Compound  Symmetry  Case  Functional  Remark  Electron effective mass [m0]  experiment
Al3B2As5  I-4m2  -  HSE06 hybrid DFT  -  0.34  -
MgHgZn2TeSe3  Cm  -  HSE06 hybrid DFT  -  0.13  -
Ta2Se5  Pmmn  -3% biaxial strain in the (001) plane, other dimensions held  GLLB-SC  -  0.35  -
In5P2As2Sb  C2  -  r2SCAN meta-GGA  -  0.03  -
Cs5AgO2Te  P4/mmm  -  GAM  -  0.47  -
Cd6ZnS2Se5  R3m  (0001) in-plane biaxial strain of -2.4%  DFT (PBEsol)  -  0.07  -
Li2Ga2Se3Te  C2  -  PBEsol+D3(BJ)  -  0.23  -
Ca2AgBiS4  P2/m  -  r2SCAN meta-GGA  doubtful  0.35  -
ZnSnO3  P4/mbm  -  DFT (PBEsol)  -  0.13  -
Rb3TaTe4  I-43m  -  rMGGAC  -  0.90  -
CdTe  P42/mnm  +3.38% [001]/[110] shear strain  DFT (PBEsol)  -  0.07  unstrained CdTe (phase not stated): electron mass 0.096 m_e (conduction band minimum at k=0)
SrPbH2O2ClBr  P3m1  -  MS1  -  0.57  -